rutile (TiO$_2$), Rh on the Ti site, charge +2, spin 3/2, about C2 symmetry, nucleus: O with 3 Ti at 1.93 to 1.99 Å, 4.5 Å from the atom with the most spin, mean of 4 alike | DFT-HSE06 (remark: the ground state is unsure; the sign means little, as η is near 1) | ¹⁷O C$_Q$ 1.52 MHz | quadrupolar asymmetry parameter η$_Q$ 0.90
alpha-quartz GeO$_2$, Si on the Ge site next to Hf on the Ge site, charge +1, spin 1/2, about C1 symmetry, nucleus: O with 1 Ge at 1.74 Å and 1 Hf at 1.91 Å, 3.1 Å from the atom with the most spin | r2SCAN on HSE06 geometries (remark: HSE06, which gave the structure, may spread the hole too far) | ¹⁷O C$_Q$ -4.22 MHz | net spin within the atom's Voronoi cell 0.072 electrons
monoclinic ZrO$_2$, Co on the Zr site, charge 0, spin 5/2, about C1 symmetry, nucleus: O with 1 Co at 2.07 Å and 3 Zr at 2.16 to 2.28 Å, 2.07 Å from the atom with the most spin | r2SCAN on HSE06 geometries | ¹⁷O C$_Q$ -1.71 MHz | net spin within the atom's Voronoi cell 0.138 electrons
tetragonal SrTiO$_3$ in #140, Ru on the Ti site, charge +1, spin 3/2, about C1 symmetry, nucleus: O with 1 Ru at 1.94 Å, 1 Ti at 2.01 Å and 2 Sr at 2.67 to 2.74 Å, 1.94 Å from the atom with the most spin | r2SCAN on HSE06 geometries (remark: some of the distortion may be the host's own) | ¹⁷O C$_Q$ -3.91 MHz | net spin within the atom's Voronoi cell 0.134 electrons
ferroelectric orthorhombic HfO$_2$, Ta on the Hf site next to Mg on the Hf site, charge -2, spin 1/2, about C1 symmetry, nucleus: O with 3 Hf at 2.11 to 2.20 Å and 1 Ta at 2.24 Å, 2.24 Å from the atom with the most spin | r2SCAN on HSE06 geometries (remark: the electron may be partly the host's own) | ¹⁷O C$_Q$ -0.87 MHz | net spin within the atom's Voronoi cell 0.042 electrons
α-Al2O3 in R-3c, N on O's site next to interstitial Cu, charge +2, spin 1, about C1 symmetry, nucleus: O with 4 Al at 1.90 to 2.09 Å and 1 Cu at 1.94 Å, 1.94 Å from the atom with the most spin, mean of 2 alike | DD-PBE0 on HSE06 geometries (remark: the sign means little, as η is near 1) | ¹⁷O C$_Q$ 2.61 MHz
HfZrO$_4$ in #7, Ta on the Hf site next to Si on the Hf site, polar orthorhombic phase, Hf and Zr in alternate (001) planes, charge 0, spin 1/2, about C1 symmetry, nucleus: O with 1 Ta at 2.10 Å, 2 Zr at 2.15 to 2.20 Å and 1 Hf at 2.26 Å, 2.1 Å from the atom with the most spin | DD-PBE0 on HSE06 geometries (remark: this charge is never the stable one; the sign means little, as η is near 1) | ¹⁷O C$_Q$ 0.79 MHz
cubic Y$_2$O$_3$ in #206, Sb on the Y site, charge -3, spin 1/2, on the Y site with 6 O at a mean 2.28 Å, about C2 symmetry, nucleus: O with 3 Y at 2.12 to 2.19 Å, 3.32 Å from the atom with the most spin, mean of 2 alike | DD-PBE0 on HSE06 geometries (remark: this charge is never the stable one; the sign means little, as η is near 1) | ¹⁷O C$_Q$ 1.03 MHz